Crystal; Space group; Method; Result
Mn2CrV; P4/mmm; r2SCAN; "log moment slope with log volume 0.99; hydrostatic bulk modulus 97.1 GPa"
NbTl2KO4; Pmn21; r2SCAN+rVV10 shifted to the HSE06 gap; "refractive index at 589 nm (along a) 2.11; refractive index at 589 nm (along b) 2.09; refractive index at 589 nm (along c) 2.16"
TaKSiO5; C2/c; r2SCAN; "energy above hull 57 meV/atom; cohesive energy 6.39 eV/atom; density 5.23 g/cm³; formation energy with spin-orbit coupling -2.932 eV/atom"
RbTl5Br6; C2/m; HSE06; "calculated least direct gap 3.25 eV; calculated band gap with spin-orbit coupling 2.98 eV; calculated least direct gap with spin-orbit coupling 2.98 eV"